Simulation summary

According to PBEsol, the neutral Sn vacancy (V_Sn) (next to 4 Ge) in Sn2Ge5Si (#156) (32-atom supercell) has an average nearest-neighbor outward relaxation at the defect site of -0.530 Å and a largest displacement magnitude among host-lattice atoms of 0.600 Å.
According to PBEsol, neutral Hg on the Bi site (Hg_Bi) in K2Hg2BiSb (#187) (24-atom supercell) has an average nearest-neighbor outward relaxation at the defect site of -0.045 Å and a largest displacement magnitude among host-lattice atoms of 0.062 Å.
According to PBEsol, the neutral Fe vacancy (V_Fe) in L21 Co2FeAl (32-atom supercell) has an average nearest-neighbor outward relaxation at the defect site of 0.029 Å and a largest displacement magnitude among host-lattice atoms of 0.039 Å.
According to r2SCAN, a neutral Sb vacancy (site 4 of 6) in Ga2AlSb3 (Pm) (24-atom cell) has an average nearest-neighbor outward relaxation at the defect site of -0.179 Å and a largest displacement magnitude among host-lattice atoms of 0.515 Å.